## N in place of O with additional H near the interface of amorphous SiO2 atop amorphous InGaZnO4 in model 2, 1.5 Å deep in a-InGaZnO4, measured from interface 1
HISS results
remark: one site in one model; a metastable level in HSE06; the glass itself may hold the carrier; the passivant doesn't stay bonded at the defect; includes a wider rearrangement of the stack; an unsure charge correction; its depth differs with its charge; the same calculation in HSE06 missed its lab check
(+3/+2) charge transition level above the VBM of amorphous InGaZnO4: 2.57 eV

## an O vacancy with 2 N in place of 2 O beside it near the interface of amorphous Al2O3 on amorphous InGaZnO4, 0.7 Å into the amorphous InGaZnO4 from interface 2
HISS results
remark: one site in one model; one charge is only metastable; the glass itself may hold the carrier; the defect moves or rebonds away from this site; includes a wider rearrangement of the stack; the same calculation in HSE06 missed its lab check
(0/-2) charge transition level above the VBM of amorphous InGaZnO4: 3.78 eV